Calculated properties

We ran PBEsol on HSE06 geometries on the Se–Pt complex (Se_{Si}–Pt_{Si}) in Si (charge 0, spin 1, about C3v symmetry, nucleus: Se with 3 Si at 2.42 Å and 1 Pt at 2.50 Å, part of the defect, 2.5 Å from the atom with the most spin) (remark: the ground state is unsure; a mean over unlike nuclei or directions; not a gapped ground state in this method; sensitive to the k-mesh; rough, as it's sensitive to the k-mesh; the isotropic part lacks core polarization; in a test radical the isotropic part was over 25% off the all-electron value) and found that its isotropic part of the ⁷⁷Se hyperfine interaction is 406 MHz and its uniaxial hyperfine parameter (A∥ − A_iso)/2 of selenium-77 is 1.30 MHz.